Task: estimate the ωB97X-D3(BJ) result for the transition state of the gas-phase reaction SiCl(CH3)3 + cyclo[NHSiH2NHSiH2] → Si(CH3)3(NHSiH2NHSiH2Cl) (singlet path; second reactant: a molecular model of a silazane ring of two Si; surface modeled: silicon nitride).
Answer: magnitude of the imaginary wavenumber 146 1/cm and Hirshfeld partial charge summed over the first reactant's atoms -0.12 e